First-principles data

PBE0-D3(BJ)/SMD//B3LYP-D4 gives F⁻-promoted Si–O bond hydrolysis of the SiO2 cluster model SiF3-OSiH3 in water (3 additional explicit H₂O, etchant at 1 mol L⁻¹, associative reaction path) (remark: this method missed its lab check; the change with temperature is unreliable) a log10 k (Eyring, per bond, k in s⁻¹, 80 °C, 1 M etchant) of 4.3.

PBE0-D3(BJ)/SMD//B3LYP-D4 gives water-induced Si–Br bond scission in the Si(SiH3)3–Br cluster model of post-halogen-etch Si in aqueous media (3 additional explicit water molecules, pure water, associative mechanism) (remark: this method missed its lab check; the change with temperature is unreliable; rough, as its top isn't a saddle) a log10 of the Eyring rate constant per bond (s⁻¹) in pure water at 80 °C of 7.9 and a log10 of the Eyring rate constant per bond (s⁻¹) in pure water at 160 °C of 7.6.

PBE0-D3(BJ)/SMD//B3LYP-D4 predicts that the aqueous cleavage of the Ga-O bond of Ga(OH)2(H2O)-OSi(OH)3 (a cluster model of a silicate of Ga) by F⁻ (3 further explicit waters, etchant at 1 mol/L, a path on which the metal first binds the new group) (remark: this method missed its lab check; the change with temperature is unreliable; the metal has fewer neighbors than in many solids, so may react far more easily than its film; the metal may hold too few waters; ωB97M-V's barriers on metals are below measured ones; forms with a further bridge, which can be much lower, were left out) has a log10 k (Eyring, per bond, k in s⁻¹, 80 °C, 1 M etchant) of 4.6.

PBE0-D3(BJ)/SMD//B3LYP-D4 predicts that the aqueous cleavage of the Hf-O bond of Hf(OH)3-OHf(OH)3 (a cluster model of HfO2) by HF2⁻ with NH4⁺ (3 further explicit waters, etchant at 1 mol/L, its parts already together, a path on which the metal first binds the new group) (remark: this method missed its lab check; the change with temperature is unreliable; the metal has fewer neighbors than in many solids, so may react far more easily than its film; the metal may hold too few waters; ωB97M-V's barriers on metals are below measured ones; forms with a further bridge, which can be much lower, were left out) has a log₁₀(k_TST/s⁻¹) per bond (80 °C, [preassociated etchant] = 1 M) of 1.9.

r2SCAN-D4/SMD//B3LYP-D4 gives the aqueous cleavage of the Si-O bond of Si(CH3)-O at a corner of the cage Si4O6, whose other corners bear H (a cluster model of a low-k organosilicate) by acid hydrolysis with H3O⁺ (3 further explicit waters, etchant at 1 mol/L, direct path with no adduct) (remark: this method missed its lab check; the change with temperature is unreliable; probably too high, as the hydronium must stay beside the bond) a log10 k (Eyring, per bond, k in s⁻¹, 80 °C, 1 M etchant) of 0.5 and a log10 k (Eyring, per bond, k in s⁻¹, 160 °C, 1 M etchant) of 1.2.

ωB97M-V/C-PCM//B3LYP-D4 gives Ge–H bond cleavage by F⁻ in the germanium cluster model GeH(GeH3)(OH)–H in aqueous solution (3 additional explicit H₂O, etchant at 1 mol L⁻¹, associative reaction path) (remark: this method missed its lab check; the change with temperature is unreliable; rough, as its top isn't a saddle; ωB97M-V's barriers for Ge and SiGe are far above those from measured etch rates) a log10 k (Eyring, per bond, k in s⁻¹, 80 °C, 1 M etchant) of -9.5.

r2SCAN-D4/SMD//B3LYP-D4 predicts that the breaking of the Hf-O bond in a cluster model of HfO2, Hf(OH)3-OHf(OH)3, on reaction with OH⁻ in the aqueous phase (hydrolysis reaction, 3 additional explicit waters, etchant concentration 1 mol/L) (remark: this method missed its lab check; the change with temperature is unreliable; the metal has fewer neighbors than in many solids, so may react far more easily than its film; the metal may hold too few waters; ωB97M-V's barriers on metals are below measured ones; forms with a further bridge, which can be much lower, were left out) has a log10 k (Eyring, per bond, k in s⁻¹, 80 °C, 1 M etchant) of 5.6.

LC-ωPBE-D3(BJ)/SMD//B3LYP-D4 predicts that Si-Ge bond breaking by HF(aq) in SiGe modeled as a SiH(SiH3)2-GeH3 cluster (3 additional explicit H₂O, etchant at 1 mol L⁻¹, associative reaction path) (remark: this method missed its lab check; the change with temperature is unreliable; ωB97M-V's barriers for Ge and SiGe are far above those from measured etch rates) has a log10 k (Eyring, per bond, k in s⁻¹, 80 °C, 1 M etchant) of -7.1.